Formula  Case  Method  Remark  298 K reaction enthalpy [eV]
reaction Ru(dmbd)(CO)3(g) → Ru(s) + dmbd(g) + 3 CO(g)  dmbd: 2,3-dimethylbutadiene  ωB97M(2) with measured sublimation enthalpies  the same calculation in ωB97M-V missed its lab check  2.33
the reaction Cu(P(CH3)3)(acac)(g) + 9/2 [AlH(CH3)2]2(g) → CuAl2(s) + AlH2(acac)(g) + 6 Al(CH3)3(g) + P(CH3)3(g) + 7/2 H2(g)  acac: acetylacetonate  ωB97M-V with measured sublimation enthalpies and rev-vdW-DF2's formation energy of the solid  this method missed its lab check  0.77
reaction Mo(C6H6)(CO)3(g) → Mo(s) + C6H6(g) + 3 CO(g)  -  CCSD(T) with measured sublimation enthalpies  -  0.75
reaction Pt(MeCp)(CH3)3(g) + SiH2Cl2(g) → PtSi(s) + cyclo[C(CH2)CHCHCHCH](g) + 3/2 C2H4(g) + 2 H2(g) + 2 HCl(g)  -  ωB97M-V with measured sublimation enthalpies and rev-vdW-DF2's formation energy of the solid  this method missed its lab check  1.00